DFT results

With PET-OMat-S (machine-learned potential), we obtain for Ti3Cu2Al (space group P4/mmm) a C44 of 77.47 GPa, a Hill-averaged Poisson ratio of 0.335, an aggregate compressional wave velocity VP of 5.633 km s⁻¹, a shear sound speed (polycrystalline) of 2.804 km s⁻¹ and a θD from the mean sound velocity of 380.0 K.
Calculations on VTlF3 (space group Pm-3m) with PBEsol yield a GH of 20.90 GPa, a modulus of elasticity (Hill average) of 57.87 GPa, a maximum site-projected spin moment of 2.312 μ_B, a Hill-averaged Poisson ratio of 0.384, an aggregate compressional wave velocity VP of 3.903 km s⁻¹ and a shear sound speed (polycrystalline) of 1.693 km s⁻¹.
With SevenNet-l3i5 (machine-learned potential), we obtain for Cu3PSe4 (space group P-43m) a GH of 16.27 GPa, a modulus of elasticity (Hill average) of 45.07 GPa, a C11 of 78.93 GPa, a C12 of 58.16 GPa, a C44 of 22.00 GPa and a Hill-averaged Poisson ratio of 0.385.
Calculations on V2CuS4 (space group Imm2) (20 GPa) with r²SCAN yield an average volume per atom of 14.0 Å3/atom.
Calculations on CaSrNF (space group R3m) with PBEsol (remark: doubtful) yield a hole effective mass mh* harmonically averaged over directions of 3.971 m₀.
Calculations on Zn3CdO2S2 (space group C2) (+1% biaxial strain in the (001) plane) with PBEsol (remark: without LO-TO splitting) yield a highest phonon wavenumber at q = 0 (without LO–TO splitting) of 456 1/cm.
With r²SCAN, we obtain for NbCo4Al5 (space group P4/mmm) a theoretical density of 6.255 g/cm³, an average nearest-neighbor distance of 2.486 Å, an a-axis lattice constant of 2.831 Å, a unit-cell edge length c of 15.35 Å and an average of the 8 shortest interatomic distances from the Co site of 2.450 Å.
Calculations on Al3P2As (space group P3m1) (+2.25% (0001) biaxial strain, out-of-plane dimension fixed) with PET-OMat-S (machine-learned potential) yield a ΔE vs. the undeformed cell of 12.45 meV atom⁻¹ and a mean biaxial stress (tension positive) of 3.890 GPa.
Calculations on ordered CdGe0.5Si0.5As0.5P1.5 (space group P1) with WC (remark: doubtful: it includes the strain energy of another functional's geometry) yield an E_form of -0.12 eV atom⁻¹.
Calculations on Sc2GeO5 (space group Cmc2_1) with r2SCAN+rVV10 yield a calculated smallest valence-to-conduction band gap at the same k-point of 4.197 eV.
With PBEsol, we obtain for CsPtH2 (space group Cmcm) (with the lattice vectors of FrPtH2) (remark: without LO-TO splitting) a highest phonon wavenumber at q = 0 (without LO–TO splitting) of 1600 1/cm.
With optB88-vdW, we obtain for Mg3ZrIr4 (space group Im-3m) a density of states N(E) averaged over approximately EF ± 0.2 eV of 0.313 states/eV per atom.
Calculations on BaPbWO6 (space group P312) with HISS yield a calculated band gap Eg of 3.29 eV.
With PBEsol, we obtain for Cu3Au-type Cu3Pt an average volume per atom of 12.3 Å3/atom.
Calculations on BaSrCuSb2 (space group Cmc2_1) with PBEsol yield a density of states N(E) averaged over approximately EF ± 0.2 eV of 0.590 states/eV per atom, a GH of 16.54 GPa, a modulus of elasticity (Hill average) of 43.28 GPa, a Hill-averaged Poisson ratio of 0.308, an aggregate compressional wave velocity VP of 3.271 km s⁻¹ and a shear sound speed (polycrystalline) of 1.722 km s⁻¹.
Calculations on TiRhAu (space group C2/c) with PBEsol (remark: without LO-TO splitting) yield a highest phonon wavenumber at q = 0 (without LO–TO splitting) of 241 1/cm.